DFT results

* rhombohedral GeSb₂I₂ [R3̄m]: r2SCAN+rVV10 heat of formation -0.15 eV/atom
* tetragonal SnMoO₂F₄ [P4̄2₁m]: r2SCAN volume 17.1 Å³ per atom
* Chevrel phase CaMo₆S₈: r2SCAN flat-surface solar absorptance 63 %, Q_LSP (−ε′/ε″) at 633 nm 0.00, spectral reflectance at 633 nm 43 %, daylight transmittance at a film thickness of 10 nm 26 %, difference in reflectivity between polarization directions at a wavelength of 633 nm 2 points, intermediate-to-maximum principal plasma frequency ratio 0.89
* tetragonal NaVN₂ [P4/nmm]: r2SCAN heat of formation -0.91 eV/atom
* NbTc2Sb [Fm-3m]: r2SCAN 300 K resistivity of 8-nm-wide square nanowires calculated with the r²SCAN functional 80.8 micro-ohm cm
* cubic LiCu₂Al [Fm3̄m]: r2SCAN+rVV10 magnetic moment 0.00 Bohr magnetons per atom
* rhombohedral TlSmSe₂ [R3̄m], carriers: both: PBEsol, with HSE06's band energies absolute value of the Seebeck coefficient S at p = 10¹⁸ cm⁻³ (p-type, same model) 310 uV/K, acoustic-phonon share of the inverse hole mobility 1/μ_h (nearest 5%) 0.0 %, hole DOS effective mass from the HSE06 band structure 0.27 mₑ, ambipolar mobility μ_a 37 cm² V⁻¹ s⁻¹
* monoclinic PbBe₂(PO₄)₂ [P2₁/c]: r2SCAN ε_∞ 3.03
* tetragonal InPb [P4/nmm]: phonons alone in r2SCAN, at 300 K mean free path of conduction electrons at room temperature with the r2SCAN meta-GGA 3.9 nm
* tetragonal LiFeIr₂ [P4/mmm]: r2SCAN volumetric mass density 14.78 g/cm^3, E_compound − E_competing phases 124 meV atom⁻¹, cohesive energy (E_coh) 5.24 eV/atom, total density of states (TDOS) at E_F 0.68 per eV per atom
* rhombohedral CdAlSbTe [R3m]: DD-r2SCANH with spin-orbit coupling calculated E_gap 1.70 eV
* trigonal LiPbLaCl₆ [P3]: r2SCAN+rVV10 calculated E_gap 3.95 eV
* trigonal PbGe₅Te₆ [P3m1]: r2SCAN+rVV10, at 0 K, by one route spontaneous polarisation 61.9 μC cm⁻²
* delafossite LaCuO2 [R-3m]: r2SCAN heat of formation -2.50 eV/atom
* cubic Pd₆Ga₂C [Fm3̄m]: PBEsol volumetric mass density 10.53 g/cm^3, total density of states (TDOS) at E_F 0.61 per eV per atom
* orthorhombic K₃Pd₂AuH₇ [Pmmm]: r2SCAN+rVV10 E_compound − E_competing phases 56 meV atom⁻¹, total density of states (TDOS) at E_F 0.10 per eV per atom
* monoclinic Lu₂OSI₂ [P2₁/m]: r2SCAN+D4 heat of formation -2.42 eV/atom
* tetragonal LuAg₂ [I4/mmm]: PBEsol room-temperature resistivity 7.5 micro-ohm cm
* orthorhombic TiVH₃ [Cmmm]: r2SCAN volume 7.8 Å³ per atom
* trigonal Be₃CrO₆ [P31m]: r2SCAN volumetric mass density 3.08 g/cm^3, E_compound − E_competing phases 143 meV atom⁻¹, cohesive energy (E_coh) 5.51 eV/atom
* hexagonal BaSmO(BO₃) [P6̄m2]: r2SCAN volume 14.9 Å³ per atom
* Lu(OH)2Cl [P21/m]: HSE06 calculated minimum direct band gap 6.38 eV
* monoclinic AcAsTe [P2₁/m]: r2SCAN+D4 magnetic moment 0.00 Bohr magnetons per atom
* orthorhombic BeO [Pbca], temperature: 300, bands: hse06, carriers: holes, doping: 19: perturbation theory (r2SCAN) high-frequency dielectric constant used as input to AMSET 2.9